Computed values

A-La2O3, La-site Ge, charge 0, spin 1/2, about C3v symmetry, nucleus: La with 7 O at 2.34 to 2.78 Å, 6.65 Å from the atom with the most spin by r2SCAN on HSE06 geometries (remark: this charge is never the stable one; the isotropic part lacks core polarization) => ¹³⁹La Fermi contact hyperfine coupling 6.37 MHz, ¹³⁹La dipolar hyperfine term A_dip (A∥ = A_iso + 2A_dip) 0.17 MHz